{"formula": "cubic NbN", "sg": "Fm-3m, No. 225", "case": "under hydrostatic tension", "xc": "PBEsol", "remark": "in r2SCAN the structure is unstable, or nearly so, even before it's strained", "hydrostatic stress σ_h (tension positive) at 0.8% average linear strain [GPa]": 7.58, "hydrostatic stress σ_h (tension positive) at 2% average linear strain [GPa]": 17.4, "hydrostatic stress σ_h (tension positive) at 4% average linear strain [GPa]": 30.3, "hydrostatic stress σ_h (tension positive) at 6% average linear strain [GPa]": 39.5, "hydrostatic stress σ_h (tension positive) at 8% average linear strain [GPa]": 46.0, "hydrostatic stress σ_h (tension positive) at 10% average linear strain [GPa]": 50.3}
{"formula": "IrAl3", "sg": "P63/mmc", "case": "Na3As-type structure, in shear on (11-20) along [1-100], other stresses relaxed", "xc": "RPBE", "remark": "not checked against measurements; the crystal gives way abruptly", "shear strain (engineering) at peak stress [%]": 17.5}
{"formula": "HfZrO4", "sg": "Cmmm, No. 65", "case": "Ca_Hf", "xc": "r²SCAN with HSE06 band edges", "remark": "a further charge may be stable", "upper limit of the stable charge-state range [e]": 0.00, "minimum stable charge q_min [e]": -2}
{"formula": "reaction Ir(C2H4)2(Cp)* + H* → Ir(C2H4)2* + CpH* on Ir(211)", "xc": "optB88-vdW//rev-vdW-DF2", "remark": "the same calculation in rev-vdW-DF2 missed its lab check; an adsorbate's ring lies on the surface, and has nearly left its metal; a lower path, on which other bonds change too, may exist; the path's real top is probably higher; only an estimate, as no saddle converged", "reaction barrier referenced to the separately adsorbed reactants [eV]": 1.72}
{"formula": "Zn2SnO4 (P4122) doped with Sb on 6.25% of the Sn sites (7.7×10²⁰ cm⁻³)", "case": "periodically repeated neutral dopants, lattice constants fixed at the undoped r2SCAN values, no SOC", "xc": "TASK on r²SCAN geometries", "remark": "not checked against measurements", "change in energy with doping of the lowest level arising from valence band edge splitting [eV]": -0.254, "share of the valence-band-edge spectral weight in the lowest split level [%]": 7, "change in energy with doping of the next-to-lowest level arising from valence band edge splitting [eV]": -0.012, "spectral weight of the second-lowest sublevel of the split valence band edge [%]": 91}
{"formula": "otherwise adsorbate-free AlN(10-10)", "case": "reaction NH3(g) + Cl* → NH2* + HCl(g) (exchange with a surface group; the molecule's H atom bonds to the surface group's Cl atom, and the rest of the molecule stays on the surface) at a surface Al atom, H on an adjacent N atom, 1.23 nm² surface cell", "xc": "rev-vdW-DF2//r²SCAN+rVV10", "remark": "not checked against measurements; a higher saddle may lie on the way; the barrier may be largely the molecule's release from another site", "ΔE‡ relative to the adsorbed reactants [eV]": 2.85, "ΔE_TS (vs. separated reactants) [eV]": 0.78, "reverse activation barrier E_a,r with respect to the adsorbed products [eV]": 0.23, "overall barrier height including desorption, max(E_j − E_i) over all states i and later states j [eV]": 3.37}
{"formula": "cleavage of the Ge–O bond by HF in water for the Ge(OH)3-OSiH3 cluster model of oxidized SiGe", "case": "6 extra explicit H2O, [etchant] = 1 M, associative pathway", "xc": "PBE0-D3(BJ)/SMD//B3LYP-D4", "remark": "this method missed its lab check; the change with temperature is unreliable", "lg(k/s⁻¹) per bond from Eyring theory at 80 °C and c(etchant) = 1 mol/L": 5.3}
{"formula": "a 4-atom Fe cluster on monolayer 1T-PtSe2", "case": "unreacted with the surface", "xc": "PBEsol", "remark": "the same calculation in r2SCAN+rVV10 missed its lab check; rests on an intact structure that is metastable against reacting with the surface; the flat form isn't level", "energy difference between heaped or upright and flat-lying structures (former minus latter) [eV]": -0.25}
{"formula": "interstitial C near the nitrided SiO2/4H-SiC(11-20) interface", "case": "0.9 Å into a-SiO2 from interface 2, q = +2: 1 N neighbours, q = -2: 1 H + 1 O + 2 Si neighbours", "xc": "HSE06", "remark": "one site in one model; this method missed its lab check", "isotropic 17O hyperfine parameter at the most spin-polarized atom in charge state +1 [MHz]": -30.8}
{"formula": "a 5-atom Pd cluster on bare GaAs(110)", "case": "unreacted with the surface", "xc": "PBEsol", "remark": "the same calculation in r2SCAN+rVV10 missed its lab check; an atom lies within the surface; a larger cell may hold a lower, longer shape; rests on an intact structure that is metastable against reacting with the surface; the flat form isn't level", "energy difference between heaped or upright and flat-lying structures (former minus latter) [eV]": -0.06}
{"formula": "a-InZnO (In:Zn = 5:1)", "case": "In atom (neighbours O at 2.08, 2.23, 2.24, 2.28 and 2.38 Å; H at 1.76 Å; nearest metal In at 3.06 Å; 1.76 Å from the defect) at interstitial H (charge -1; as H on metal; nearest metals In at 1.8 Å, In at 1.9 Å, In at 2.1 Å, Zn at 3.1 Å and In at 3.4 Å)", "xc": "HSE06 ΔSCF on r²SCAN geometries", "remark": "not checked against measurements; a learned potential made the glass; the structure isn't a minimum in HSE06; usually not the lowest form at this charge; without the cell's charged background, about 0.2 eV higher per unit of positive charge", "In 3d core-level shift (CLS) from the mean In binding energy in the pristine film [eV]": 0.21}
{"formula": "an In vacancy near the interface of Al2O3 on As-terminated In0.5Ga0.5As(001)", "case": "2.3 Å into the In0.5Ga0.5As from interface 2, the lower As-terminated (001) face of In0.5Ga0.5As against Al2O3, at a site bonded to 4 As", "xc": "HISS", "remark": "one site in one model; the defect moves or rebonds away from this site; includes a wider rearrangement of the stack; the same calculation in HSE06 missed its lab check", "Hubbard U of the defect level, U_eff, with q = -1 as the middle charge state [eV]": -0.66, "Hubbard U of the defect level, U_eff, with q = -2 as the middle charge state [eV]": 1.15}
{"formula": "B4 ZnO", "case": "Ag_Zn-F_O pair, charge +1, spin 1/2, about Cs symmetry, nucleus: O with 3 Zn at 1.98 to 1.99 Å and 1 Ag at 2.14 Å, 2.14 Å from the atom with the most spin", "xc": "HSE06", "p-orbital spin population in the atom's PAW sphere [electrons]": 0.206}
{"formula": "the gas-phase protolysis Ta(CH3)2(OH)Cl2 + H2O → Ta(CH3)(OH)2Cl2 + CH4", "xc": "CCSD(T)//ωB97X-D3(BJ)", "remark": "the same calculation in ωB97M-V missed its lab check on activation energies; its basis overbinds saddles with such heavy atoms, so the barrier is probably too low", "ΔH‡(298 K) relative to separated reactants on the singlet surface [kJ mol⁻¹]": 30.9}
{"formula": "bare MgO(100)", "case": "ordered monolayer of the phosphonic acid C6H7O3P (R-PO(OH)2 → RPO3H* + H*, R = phenyl, H* on a surface anion), 3.79 molecules per nm², 2 per cell", "xc": "r²SCAN+rVV10 on rev-vdW-DF2 geometries", "remark": "this kind of calculation missed its lab check; such changes were mostly too negative; protons moved, so the layer isn't quite the equation's product; the molecules pull a cation off the surface, and may etch it", "surface-dipole contribution to the work function change on coating (vacuum-level step, no band bending) [eV]": -0.63}
{"formula": "wet-etch step in which HF in water breaks the Si-O bond of the SiO2 cluster model SiF3-OSi(OH)3", "case": "4 extra explicit H2O, [etchant] = 1 M, associative pathway", "xc": "ωB97M-V/C-PCM//B3LYP-D4", "remark": "this method missed its lab check", "Gibbs free energy of the reactant complex relative to the separated reactants at 25 °C [kJ mol⁻¹]": 21.9, "ΔG_TS1 referenced to the separate reactants (Si–F bond making and H transfer, T = 25 °C) [kJ mol⁻¹]": 35.9, "free-energy difference at 25 °C (first intermediate, an adduct, minus separated reactants) [kJ mol⁻¹]": -1.0, "free energy of the second transition state (formation of the Si–O bond) relative to the isolated reactants at 25 °C [kJ mol⁻¹]": 22.2, "ΔG(IM2) relative to isolated reactants (adduct, T = 25 °C) [kJ mol⁻¹]": 13.3, "Gibbs free energy of the third intermediate (adduct) relative to the separated reactants at 25 °C [kJ mol⁻¹]": 0.6}
{"formula": "a-InGaO (In:Ga = 1:2)", "case": "In atom (with a share of the trapped electrons; neighbours O at 2.17, 2.29, 2.31 and 2.34 Å; nearest metal Ga at 2.60 Å; 3.25 Å from the defect) at interstitial H (charge -1; as a hydroxyl; nearest metals Ga at 2.4 Å, Ga at 2.5 Å, Ga at 2.6 Å, Ga at 2.6 Å and In at 2.8 Å)", "xc": "r2SCAN", "remark": "a learned potential made the glass; metals trap two of the electrons, and in HSE06 such forms are almost never as stable as charge +1; includes a lasting rearrangement of the glass", "change in atomic-sphere s occupancy Δn_s (same atom, with the defect minus without)": 0.16}
{"formula": "zinc-blende GaSb", "case": "Co_Ga, defect charge -1, spin magnetic moment 3 μ_B", "xc": "PBEsol", "remark": "the host's gap nearly or wholly closes in this functional", "on-site IFC of Co (softest axis) [eV/Å²]": 9.5, "on-site IFC of Co (intermediate axis) [eV/Å²]": 9.8, "Co self-force constant along the stiffest principal axis [eV/Å²]": 9.8}
{"formula": "amorphous SiO2 with 4.1 OH per nm²", "case": "band of the Si-O stretch of OH bonded to Si (the lower in wavenumber of 2 such; one mode per cell) at the reacting site before the step O-SiHCl2* + H2O → O-SiHCl(OH)* + HCl (earlier: SiHCl3 binds at O-H and loses Cl as HCl), 1.5 nm² cell", "xc": "r²SCAN+rVV10", "remark": "one small patch, and a learned potential made the glass", "⟨d⟩ of the stretching bonds [Å]": 1.626, "Cartesian interatomic force constant along the bond [eV/Å²]": 26.2}
{"formula": "perovskite superlattice with BaTiO3 and BaZrO3 layered parallel to the (110) plane", "case": "3 and 1 cation planes in turn, stress-free, space group Pmm2", "xc": "DD-PBE0 on r²SCAN+rVV10 geometries", "remark": "not checked against measurements", "theoretical band-gap energy [eV]": 3.68}
{"formula": "Mg3CdTe4", "sg": "P-43m", "case": "interstitial Ta, an ordered alloy", "xc": "DD-RSH-CAM", "remark": "a lower state may be missing; a further charge may be stable; this method missed its lab check", "upper limit of the stable charge-state range [e]": 3, "minimum stable charge q_min [e]": -1}
{"formula": "wurtzite GaN", "case": "Mo_Ga, charge +1, spin 1, about C3v symmetry, nucleus: Ga with 4 N at 1.93 to 1.98 Å, 3.24 Å from the atom with the most spin, mean of 6 alike", "xc": "r²SCAN on HSE06 geometries", "remark": "the isotropic part lacks core polarization; in a test radical the isotropic part was over 25% off the all-electron value", "A_iso(⁶⁹Ga) [MHz]": 50.3, "⁶⁹Ga anisotropic hyperfine parameter b (A∥ = a + 2b) [MHz]": 2.58}
{"formula": "gaseous Ta(CH3)3(OH)2", "xc": "ωB97X-D3(BJ)", "electric dipole moment [D]": 1.07}
{"formula": "gas-phase conversion of IrH2F4 to IrH3F3 via protonolysis by H2 with release of HF", "xc": "PW6B95-D3(BJ)//ωB97X-D3(BJ)", "remark": "the same calculation in ωB97M-V missed its lab check on transition metals' reaction enthalpies; a species has a lower, rearranged form; strong spin-orbit coupling is left out; a species is a high-lying quartet, not what would really form", "enthalpy of reaction at 298 K [kJ mol⁻¹]": 61.8}